{"formula": "p(2×2)-O/Ir(111) (0.25 ML, fcc hollow)", "case": "surface Ir atom (bonded to O and 9 Ir; 1.2 Å below the surface's top heavy atom; one of 12 alike)", "xc": "RPBE ΔSCF on r2SCAN+rVV10 geometries", "binding energy of the Ir 4f7/2 photoemission line (zero at the Fermi level, calibrated using one measured line) [eV]": 60.70, "ΔBE(Ir 4f7/2) vs. the substrate peak [eV]": -0.10}